Simulation summary

monoclinic Sr$_{4}$Ba$_{2}$N$_{3}$H$_{3}$ in C2/m, monoclinic was studied in PET-MAD-S 1.6 (machine-learned potential), where its volume equals 20.8 Å3/atom.

orthorhombic lead tin sulfide Pb$_{2}$SnS$_{3}$ in Pmmn, orthorhombic (+1% biaxial strain in the (001) plane) was studied in PET-OMAD-S (machine-learned potential), where its volume equals 25.6 Å3/atom.

Within r²SCAN, MgPd2O3 in C2/m is found to have a volume of 11.1 Å3/atom.

Within PET-OMat-S (machine-learned potential), alpha-ThSi2-type LaSi2 in I41/amd is found to have a volume of 21.7 Å3/atom.

rhombohedral TaVCo$_{3}$Cu intermetallic in R3m, rhombohedral was studied in GGA-PBEsol, where its volume equals 11.9 Å3/atom.

orthorhombic calcium magnesium titanium oxide CaMgTi$_{4}$O$_{8}$ in Amm2, orthorhombic was studied in r2SCAN+D3(BJ), where its volume equals 10.1 Å3/atom.

Within r2SCAN+rVV10, rhombohedral CSe$_{2}$ in R$\bar{3}$c, rhombohedral is found to have a volume of 28.9 Å3/atom.

Within GGA-PBEsol, triclinic ordered ZnSiP$_{0.5}$SbAs$_{0.5}$ in P1, triclinic (P1 order with 67% unlike pairs) is found to have a volume of 23.3 Å3/atom.